Simulation summary

bare Ir(111), C atom (bonded to O and 2 C, and to Ir of the surface; C-O 1.44 Å, C-C 1.50 to 1.51 Å, C-surface Ir 2.18 Å; one of 2 alike) of intact adsorbed Ir(acac)3, coverage 0.63 per nm²
functional: r2SCAN ΔSCF on r2SCAN+rVV10 geometries
remark: not checked against measurements
core-level C 1s binding-energy shift (relative to C bonded to O and 2 C in gaseous Ir(acac)3, after adding the adsorbate-free surface's work function): -0.86 eV
initial-state part of the C 1s shift (relative to C bonded to O and 2 C in gaseous Ir(acac)3, after adding the adsorbate-free surface's work function): 1.51 eV
final-state (screening) part of the C 1s shift (relative to C bonded to O and 2 C in gaseous Ir(acac)3, after adding the adsorbate-free surface's work function): -2.37 eV

amorphous Si3N4 slab with 4.3 F/nm² and 4.3 NH/nm² on its surface, C atom (bonded to 2 H, O and C) of intact adsorbed EtOH, coverage 0.86 per nm²
functional: HSE06 ΔSCF on r2SCAN+rVV10 geometries
remark: not checked against measurements; one small patch, and a learned potential made the glass; the surface is metastable, as it has a lower form
C 1s binding energy shift relative to gas-phase C2H5OH (C bonded to 2 H, O and C): -0.10 eV

AlN(10-10) slab with each top Al terminated by a single NH2 and each top N by a single H, C atom (in C9H24HfN3; bonded to 3 H and N; one of 3 alike) of the adsorbed product of the step N-H* + Hf(NEtMe)4 → N-Hf(NEtMe)3* + HNEtMe, coverage 1.08 per nm²
functional: r2SCAN ΔSCF on r2SCAN+rVV10 geometries
remark: not checked against measurements; the product may have lower forms
core-level C 1s binding-energy shift relative to C bonded to 3 H and N in gaseous Hf(NEtMe)4, a mean over 4 such atoms: -1.55 eV
C 1s ΔE_i, initial-state part, relative to C bonded to 3 H and N in gaseous Hf(NEtMe)4, averaged over 4 such atoms: -0.79 eV
final-state relaxation contribution to the C 1s BE shift with respect to C bonded to 3 H and N in the gas-phase tetrakis(ethylmethylamido)hafnium molecule, averaged over 4 such atoms: -0.76 eV

hydroxylated m-HfO2(-111) slab with 2.3 singly coordinated and 2.3 bridge-bonded OH groups per nm² of surface, C atom (bonded to 3 H and N; one of 6 alike) of intact adsorbed Al(NMe2)3, coverage 0.76 per nm²
functional: HSE06 ΔSCF on r2SCAN+rVV10 geometries
remark: not checked against measurements
E_b(C 1s) − E_b(1s of C bonded to 3 H and N in gaseous Al(NMe2)3): -1.32 eV

α-cristobalite SiO2(101) slab with single (Q3) silanols at a coverage of 4.9 nm⁻², C atom (in C8H17FeN2; bonded to 3 H and C; C-C 1.53 Å; one of 4 alike) of the adsorbed product of the step O-H* + Fe(iPr-amd)2 → O-Fe(iPr-amd)* + HiPr-amd (iPr-amd = N,N'-diisopropylacetamidinato), coverage 0.61 per nm²
functional: HSE06 ΔSCF on r2SCAN+rVV10 geometries
remark: not checked against measurements; the product may have lower forms; less sure, as electrons probably drifted into a level that the hole pulls down
XPS chemical shift of C 1s vs. C bonded to 4 H in CH4(g): -0.87 eV

SiO2-covered 4H-SiC(11-20), C atom (bonded to 4 Si at 1.86 to 1.90 Å; 3.2 Å from the defect's centre; 6.8 Å into the 4H-SiC from the other interface) at Si on C's site (charge 0; 6.8 Å into the 4H-SiC from the interface) in a stack
functional: PBEsol ΔSCF on HSE06 geometries
remark: atoms' shifts narrowly missed their lab check; one small model of the interface
C 1s core-level shift relative to the same atom in the defect-free structure: -0.03 eV
initial-state C 1s binding energy shift relative to the same atom in the defect-free structure: 0.02 eV
C 1s ΔBE, final-state part (with defect minus without, same atom): -0.05 eV

clean α-Al2O3(1-102) slab, C atom (in C5H7O2; bonded to H and 2 C) of reacted acetylacetone (enol) (split into C5H7O2 (on Al) and H (on O)), coverage 0.82 per nm²
functional: r2SCAN ΔSCF on r2SCAN+rVV10 geometries
remark: not checked against measurements; other products may be lower
C 1s XPS chemical shift vs. C bonded to H and 2 C in the free acetylacetone (Hacac) molecule: -0.56 eV
initial-state part of the C 1s shift (relative to C bonded to H and 2 C in gaseous Hacac): 0.42 eV
final-state (screening) part of the C 1s shift (relative to C bonded to H and 2 C in gaseous Hacac): -0.98 eV

bare (110)-oriented molybdenum surface, C atom (bonded to O and 2 C, and to Mo of the surface; one of 2 alike) of intact adsorbed 2,2,6,6-tetramethyl-3,5-heptanedione (enol), coverage 0.65 per nm²
functional: PBEsol ΔSCF on r2SCAN+rVV10 geometries
remark: not checked against measurements
core-level C 1s binding-energy shift (relative to C bonded to O and 2 C in gaseous Hthd, a mean over 2 such atoms, after adding the adsorbate-free surface's work function): -2.21 eV

bare W(110), C atom (bonded to H and 2 C, and to 3 W of the surface) of intact adsorbed Ru(EtCp)2, coverage 0.88 per nm²
functional: PBEsol ΔSCF on r2SCAN+rVV10 geometries
remark: not checked against measurements; partly dissociated, with a bond stretched by over 18%
C 1s core-level shift (CLS), vacuum-aligned by adding the adsorbate-free surface's work function, referenced to C bonded to H, 2 C and Ru in an isolated Ru(EtCp)2 molecule (heavy-neighbour distances 1.43, 1.43 and 2.18 Å): -0.33 eV

(2×2)-O_hcp/Ru(0001) at θ_O = 0.25, C atom (in C8H20N2Si; bonded to 3 H and C; C-C 1.52 Å) of reacted SiH2(NHtBu)2 (split into C8H20N2Si (on O and Ru) and 2 × H (on Ru)), coverage 0.57 per nm²
functional: PBEsol ΔSCF on r2SCAN+rVV10 geometries
remark: not checked against measurements; other products may be lower
core-level C 1s binding-energy shift (relative to C bonded to 3 H and C in gaseous SiH2(NHtBu)2, after adding the adsorbate-free surface's work function): -0.62 eV

bare diamond(100), with symmetric dimers (2×1), C atom (in C2H5O; bonded to 3 H and C) of reacted EtOH (split into C2H5O (on C) and H (on C)), coverage 0.99 per nm²
functional: HSE06 ΔSCF on r2SCAN+rVV10 geometries
remark: not checked against measurements; other products may be lower
carbon 1s core-level binding-energy shift relative to C bonded to 3 H and C in ethanol vapour: -0.38 eV

bare, unpassivated (111) Cu2O, C atom (bonded to 2 H, C and S) of intact adsorbed EtSH, coverage 0.81 per nm²
functional: HSE06 ΔSCF on r2SCAN+rVV10 geometries
remark: not checked against measurements; another termination may be more stable; the surface is metastable, as it has a lower form; less sure, as electrons probably drifted into a level that the hole pulls down
core-level C 1s binding-energy shift relative to C bonded to 2 H, C and S in gaseous EtSH: -0.48 eV

bare TiO2 rutile (110) surface, C atom (in C2H5Zn; bonded to 3 H and C) of the adsorbed product of the step ZnEt2 → ZnEt* + Et*, coverage 0.87 per nm²
functional: r2SCAN ΔSCF on r2SCAN+rVV10 geometries
remark: not checked against measurements; the product may have lower forms
ΔBE(C 1s) relative to the C bonded to 3 H and C in gaseous diethylzinc: -0.26 eV
initial-state part of the C 1s shift (relative to C bonded to 3 H and C in gaseous ZnEt2): 1.16 eV
core-hole screening (final-state) term of the C 1s binding energy shift w.r.t. C with 3 H and one C neighbors in gas-phase DEZ: -1.42 eV